Calculated properties

LDA run on Ti11SbAl4C8 [Aem2, no. 39], two solute atoms far from each other finished: density of states within about 0.4 eV of the Fermi level = 0.372 states/eV per atom
BEEF-vdW run on Sr6Au9Ag3Al11Cd [P2, no. 3] finished: density of states within about 0.4 eV of the Fermi level = 0.478 states/eV per atom